Simulation summary

PET-OMAD-S (machine-learned potential) predicts that hexagonal As1 N1 V2 in P6_3/mmc has an elastic constant C44 of 129.2 GPa, a Poisson's ratio (Hill) of 0.307, a polycrystalline longitudinal sound velocity of 6.766 km/s, a polycrystalline shear wave velocity of 3.571 km/s and a Debye temperature ΘD from the average sound velocity of 528.0 K.
MACE-MPA-0 (machine-learned potential) predicts that tetragonal Cu2 Mg3 Pt1 in P4/mmm (remark: doubtful: the cell is unstable against strain in DFT) has an elastic constant C44 of 58.77 GPa and a Poisson's ratio (Hill) of 0.338.
PET-OMAD-S+D3(BJ) (machine-learned potential) predicts that Cd2Mg3S2Te3 in R3m has an elastic constant C44 of 9.17 GPa, a Poisson's ratio (Hill) of 0.381, a polycrystalline longitudinal sound velocity of 3.799 km/s, a polycrystalline shear wave velocity of 1.665 km/s and a Debye temperature ΘD from the average sound velocity of 183.5 K.
SevenNet-0 (machine-learned potential) predicts that tetragonal Al3 Ca1 Os2 in P4/mmm has an elastic constant C44 of 40.91 GPa, a Poisson's ratio (Hill) of 0.382, a polycrystalline longitudinal sound velocity of 4.600 km/s, a polycrystalline shear wave velocity of 2.009 km/s and a Debye temperature ΘD from the average sound velocity of 264.2 K.
PET-OMAD-S (machine-learned potential) gives tetragonal In1 V2 in I4/mmm an elastic constant C44 of 88.08 GPa, a Poisson's ratio (Hill) of 0.284, a polycrystalline longitudinal sound velocity of 5.447 km/s, a polycrystalline shear wave velocity of 2.991 km/s and a Debye temperature ΘD from the average sound velocity of 397.6 K.
PET-OMat-S (machine-learned potential) predicts that hexagonal In1 Sc1 Zr1 in P6_3/mmc has an elastic constant C44 of 40.70 GPa, a Poisson's ratio (Hill) of 0.290, a polycrystalline longitudinal sound velocity of 4.478 km/s, a polycrystalline shear wave velocity of 2.435 km/s and a Debye temperature ΘD from the average sound velocity of 285.7 K.
GGA-PBEsol predicts that cubic Ag1 Mg2 Pt1 in Fm-3m has an elastic constant C44 of 67.42 GPa, a Poisson's ratio (Hill) of 0.347, a polycrystalline longitudinal sound velocity of 4.067 km/s, a polycrystalline shear wave velocity of 1.970 km/s and a Debye temperature ΘD from the average sound velocity of 259.6 K.
GGA-PBEsol gives cubic Hg1 Tl1 in Pm-3m an elastic constant C44 of 6.52 GPa and a Poisson's ratio (Hill) of 0.468.
GGA-PBEsol predicts that MgSnP2 in I-42d has an elastic constant C44 of 36.84 GPa, a highest phonon frequency at q = 0 for the cell used in the calculation of 359.9 1/cm, a Poisson's ratio (Hill) of 0.313, a polycrystalline longitudinal sound velocity of 5.271 km/s, a polycrystalline shear wave velocity of 2.748 km/s and a Debye temperature ΘD from the average sound velocity of 313.9 K.
MACE-MPA-0 (machine-learned potential) predicts that rhombohedral Mg1 S4 Te1 Zn4 in R3m has an elastic constant C44 of 18.79 GPa, a Poisson's ratio (Hill) of 0.322, a polycrystalline longitudinal sound velocity of 4.626 km/s, a polycrystalline shear wave velocity of 2.372 km/s and a Debye temperature ΘD from the average sound velocity of 280.1 K.
EAM (force field) predicts that MoPt8 in I4/mmm has an elastic constant C44 of 71.87 GPa, a Poisson's ratio (Hill) of 0.400, a polycrystalline longitudinal sound velocity of 4.073 km/s, a polycrystalline shear wave velocity of 1.664 km/s and a Debye temperature ΘD from the average sound velocity of 226.7 K.
MACE-MPA-0 (machine-learned potential) predicts that rhombohedral F6 Fe1 V1 in R-3 has an elastic constant C44 of 16.86 GPa, a Poisson's ratio (Hill) of 0.157, a polycrystalline longitudinal sound velocity of 4.430 km/s, a polycrystalline shear wave velocity of 2.827 km/s and a Debye temperature ΘD from the average sound velocity of 375.0 K.
MACE-MPA-0 (machine-learned potential) gives tetragonal MgGeN2 (magnesium germanium nitride) in I-42d an elastic constant C44 of 134.5 GPa, a Poisson's ratio (Hill) of 0.271, a polycrystalline longitudinal sound velocity of 7.683 km/s, a polycrystalline shear wave velocity of 4.304 km/s and a Debye temperature ΘD from the average sound velocity of 620.3 K.
MACE-MPA-0 (machine-learned potential) predicts that trigonal Br2 Cl1 Tl3 in P-3m1 has an elastic constant C44 of 10.72 GPa, a Poisson's ratio (Hill) of 0.360, a polycrystalline longitudinal sound velocity of 2.070 km/s, a polycrystalline shear wave velocity of 0.969 km/s and a Debye temperature ΘD from the average sound velocity of 97.06 K.
MACE-MPA-0 (machine-learned potential) predicts that Ni3In2Sb in P6/mmm has an elastic constant C44 of 38.16 GPa, a Poisson's ratio (Hill) of 0.312, a polycrystalline longitudinal sound velocity of 4.391 km/s, a polycrystalline shear wave velocity of 2.294 km/s and a Debye temperature ΘD from the average sound velocity of 294.1 K.
PET-MAD-S 1.6 (machine-learned potential) predicts that trigonal Cd5 Cu1 in P-3m1 has an elastic constant C44 of 12.84 GPa, a Poisson's ratio (Hill) of 0.436, a polycrystalline longitudinal sound velocity of 2.630 km/s, a polycrystalline shear wave velocity of 0.885 km/s and a Debye temperature ΘD from the average sound velocity of 111.1 K.
PET-OMat-S+D3(BJ) (machine-learned potential) gives rhombohedral Ba1 Na4 P2 in R-3m an elastic constant C44 of 18.38 GPa, a Poisson's ratio (Hill) of 0.226, a polycrystalline longitudinal sound velocity of 4.612 km/s, a polycrystalline shear wave velocity of 2.744 km/s and a Debye temperature ΘD from the average sound velocity of 311.9 K.
SevenNet-l3i5 (machine-learned potential) predicts that rhombohedral ordered Mg0.8Zn0.2O in R3m has an elastic constant C44 of 38.41 GPa, a Poisson's ratio (Hill) of 0.331, a polycrystalline longitudinal sound velocity of 7.367 km/s, a polycrystalline shear wave velocity of 3.700 km/s and a Debye temperature ΘD from the average sound velocity of 534.9 K.
PET-MAD-S 1.6 (machine-learned potential) gives trigonal S2 Te1 Zn3 in P3m1 an elastic constant C44 of 27.25 GPa, a Poisson's ratio (Hill) of 0.288, a polycrystalline longitudinal sound velocity of 4.670 km/s, a polycrystalline shear wave velocity of 2.549 km/s and a Debye temperature ΘD from the average sound velocity of 300.1 K.
PET-OMAD-S (machine-learned potential) predicts that trigonal Ga1 In1 Te1 in P3m1 has an elastic constant C44 of 31.16 GPa, a Poisson's ratio (Hill) of 0.281, a polycrystalline longitudinal sound velocity of 2.941 km/s, a polycrystalline shear wave velocity of 1.624 km/s and a Debye temperature ΘD from the average sound velocity of 180.9 K.
PET-OMat-S (machine-learned potential) gives rhombohedral Ga3 In1 Sb5 Ti1 in R3m an elastic constant C44 of 10.99 GPa, a Poisson's ratio (Hill) of 0.341, a polycrystalline longitudinal sound velocity of 3.444 km/s, a polycrystalline shear wave velocity of 1.693 km/s and a Debye temperature ΘD from the average sound velocity of 178.7 K.
MACE-MPA-0 (machine-learned potential) gives tetragonal Mo2 Si2 Ti1 Zr1 in I4mm an elastic constant C44 of 92.11 GPa and a Poisson's ratio (Hill) of 0.368.
GGA-PBEsol gives cubic Al2 Ni1 Pt1 in Fm-3m an elastic constant C44 of 101.9 GPa, a direction-averaged Drude plasma frequency of 7.287 eV, an orientation-averaged ρλ product of 7.892 10⁻¹⁶ Ω m² and a Poisson's ratio (Hill) of 0.382.
SevenNet-0 (machine-learned potential) predicts that VGa3 in I4/mmm has an elastic constant C44 of 29.94 GPa, a Poisson's ratio (Hill) of 0.421, a polycrystalline longitudinal sound velocity of 4.407 km/s, a polycrystalline shear wave velocity of 1.631 km/s and a Debye temperature ΘD from the average sound velocity of 223.9 K.